{"formula": "Ba2PtHfO6", "sg": "Fm-3m", "xc": "DFT (r2SCAN)", "mean Bader charge (Ba) [e]": 1.58, "mean Bader charge (Pt) [e]": 1.65, "mean Bader charge (Hf) [e]": 2.64, "mean Bader charge (O) [e]": -1.24}
{"formula": "La5Pb3I", "sg": "P63/mcm", "xc": "DFT (r2SCAN)", "mean Bader charge (La) [e]": 1.26, "mean Bader charge (Pb) [e]": -1.82, "mean Bader charge (I) [e]": -0.84}
{"formula": "HfZrBi", "sg": "Pnma", "xc": "DFT (r2SCAN)", "mean Bader charge (Hf) [e]": 0.56, "mean Bader charge (Zr) [e]": 0.94, "mean Bader charge (Bi) [e]": -1.49}
{"formula": "BaCaGe4", "sg": "Immm", "xc": "DFT (r2SCAN)", "mean Bader charge (Ba) [e]": 1.22, "mean Bader charge (Ca) [e]": 1.42, "mean Bader charge (Ge) [e]": -0.66}
{"formula": "MoSe4Cl", "sg": "P-1", "xc": "r2SCAN+rVV10", "mean Bader charge (Mo) [e]": 1.20, "mean Bader charge (Se) [e]": -0.16, "mean Bader charge (Cl) [e]": -0.57}
{"formula": "La2Ni5B4", "sg": "C2/m", "xc": "DFT (r2SCAN)", "mean Bader charge (La) [e]": 1.49, "mean Bader charge (Ni) [e]": -0.20, "mean Bader charge (B) [e]": -0.49}
{"formula": "C15H8Br2N2", "sg": "P-1", "xc": "r2SCAN+rVV10", "mean Bader charge (C) [e]": 0.12, "mean Bader charge (H) [e]": 0.09, "mean Bader charge (N) [e]": -1.14, "mean Bader charge (Br) [e]": -0.07}
{"formula": "Ti6InSb", "sg": "Pm-3", "xc": "DFT (r2SCAN)", "mean Bader charge (Ti) [e]": 0.58, "mean Bader charge (In) [e]": -1.64, "mean Bader charge (Sb) [e]": -1.83}
{"formula": "PdPt3B2", "sg": "Pm", "xc": "DFT (r2SCAN)", "mean Bader charge (Pd) [e]": 0.06, "mean Bader charge (Pt) [e]": -0.28, "mean Bader charge (B) [e]": 0.39}
{"formula": "MgNbRu2", "sg": "P4/mmm", "xc": "DFT (r2SCAN)", "mean Bader charge (Mg) [e]": 1.59, "mean Bader charge (Nb) [e]": 1.14, "mean Bader charge (Ru) [e]": -1.37}
{"formula": "HoMnB4", "sg": "Pbam", "xc": "DFT (r2SCAN)", "mean Bader charge (Ho) [e]": 1.67, "mean Bader charge (Mn) [e]": 0.70, "mean Bader charge (B) [e]": -0.59}
{"formula": "Eu3PbN", "sg": "Pm-3m", "xc": "r2SCAN+rVV10", "mean Bader charge (Eu) [e]": 1.30, "mean Bader charge (Pb) [e]": -2.07, "mean Bader charge (N) [e]": -1.83}
{"formula": "CoPdSb6", "sg": "C2/m", "xc": "r2SCAN+rVV10", "mean Bader charge (Co) [e]": -0.22, "mean Bader charge (Pd) [e]": -0.54, "mean Bader charge (Sb) [e]": 0.13}
{"formula": "T′-Pr2CuO4", "sg": "I4/mmm", "xc": "r2SCAN+U", "mean Bader charge (Pr) [e]": 2.18, "mean Bader charge (Cu) [e]": 1.03, "mean Bader charge (O) [e]": -1.35}
{"formula": "Hf6SnC", "sg": "R-3", "xc": "DFT (r2SCAN)", "mean Bader charge (Hf) [e]": 0.65, "mean Bader charge (Sn) [e]": -1.48, "mean Bader charge (C) [e]": -2.43}
{"formula": "Ba3InAl2O8", "sg": "C2/m", "xc": "DFT (r2SCAN)", "mean Bader charge (Ba) [e]": 1.59, "mean Bader charge (In) [e]": 2.00, "mean Bader charge (Al) [e]": 2.54, "mean Bader charge (O) [e]": -1.48}